First-principles data

RPBE + Boltzmann transport gives CaCu5-type Cu₅Sr (remark: the same calculation in r2SCAN missed its lab check) an a-axis phonon-limited resistivity at 295 K of 13.1 μΩ cm, a phonon-limited electrical resistivity along c at 295 K of 5.87 μΩ cm and an orientationally averaged phonon-limited resistivity at 295 K of 9.29 μΩ cm. RPBE + Boltzmann transport with electron-phonon scattering gives bcc potassium a resistivity due to electron-phonon scattering at 295 K of 7.56 μΩ cm and a λ_mfp at 295 K, from ρλ/ρe-ph of 31.3 nm.